Calculated properties

When Be/Si co-doped rocksalt GaN with 12.5% Be and 12.5% Si on the cation sites (σ = 0, single SQS configuration, Ga36Be6Si6N48) is calculated with r²SCAN (remark: the same calculation in r2SCAN+rVV10 missed its lab check), the total energy relative to the wurtzite structure is 921.0 meV per formula unit.
We ran HSE06 on r2SCAN+rVV10 geometries on lithium and vanadium co-doped zinc blende AlN, 12.5 at.% Li and 12.5 at.% V on the cation sublattice (σ = 0, single SQS configuration, Al36Li6V6N48) (remark: not checked against measurements; a structure wasn't relaxed in its final electronic state; a structure has almost no gap, so the k-mesh may be too coarse; sensitive to the k-mesh or electronic state) and found that its total energy relative to the wurtzite structure is -3.5 meV per formula unit.
We ran HSE06 on r2SCAN+rVV10 geometries on rock salt AlN with As on 8.33% of the anion sites (no applied stress or strain, modeled with an Al48N44As4 cell) (remark: the same calculation in r2SCAN+rVV10 missed its lab check) and found that its total energy relative to the wurtzite structure is 454.6 meV per formula unit.
When layered hexagonal (held flat) Al0.67Sc0.33N with Mg on 4.17% of the cation sites and Ti on 4.17% of the cation sites (stress-free, one quasi-random Al28Sc16Ti2Mg2N48 cell) is calculated with GGA-PBEsol (remark: not checked against measurements), the total energy relative to the wurtzite structure is 10.9 meV per formula unit.
We ran r²SCAN on ZnO in the NaCl (B1) structure containing 4.17% manganese on the metal sites (σ = 0, single SQS configuration, Zn46Mn2O48) (remark: the same calculation in r2SCAN+rVV10 missed its lab check) and found that its total energy relative to the wurtzite structure is 197.5 meV per formula unit.
We ran DFT-LDA on (Si, C)-codoped rock-salt Al0.75Sc0.25N with 4.17% of the cations replaced by Si and 4.17% of the anions by C (σ = 0, single SQS configuration, Al34Sc12Si2C2N46) (remark: the same calculation in r2SCAN+rVV10 missed its lab check) and found that its total energy relative to the wurtzite structure is 100.1 meV per formula unit.
We ran r2SCAN+rVV10 on zinc blende ZnO with Ce on 4.17% of the cation sites and compensating vacancies on 4.17% of the cation sites (stress-free, one quasi-random Zn44Ce2O48 cell) (remark: not checked against measurements) and found that its total energy relative to the wurtzite structure is 18.5 meV per formula unit.
When zinc blende ZnS (unstrained) is calculated with HSE06 on r2SCAN+rVV10 geometries (remark: not checked against measurements), the total energy relative to the wurtzite structure is -3.2 meV per formula unit.
We ran r²SCAN on rock salt ZnO with S on 2.08% of the anion sites (no applied stress or strain, modeled with a Zn48O47S cell) (remark: the same calculation in r2SCAN+rVV10 missed its lab check) and found that its total energy relative to the wurtzite structure is 226.8 meV per formula unit.
When Be/Zr co-doped rocksalt GaN with 16.7% Be and 16.7% Zr on the cation sites (σ = 0, single SQS configuration, Ga32Be8Zr8N48) is calculated with r2SCAN+rVV10 (remark: this method missed its lab check), the total energy relative to the wurtzite structure is 553.0 meV per formula unit.
We ran HSE06 on r2SCAN+rVV10 geometries on AlN, layered hexagonal, buckling suppressed by constraint, cation-site dopants Sr (8.33%) and Sn (8.33%) (σ = 0, single SQS configuration, Al40Sr4Sn4N48) (remark: not checked against measurements) and found that its total energy relative to the wurtzite structure is 304.7 meV per formula unit.
When zinc blende AlN with Ca on 12.5% of the cation sites and Sn on 12.5% of the cation sites (stress-free, one quasi-random Al36Ca6Sn6N48 cell) is calculated with GGA-PBEsol (remark: not checked against measurements), the total energy relative to the wurtzite structure is 35.6 meV per formula unit.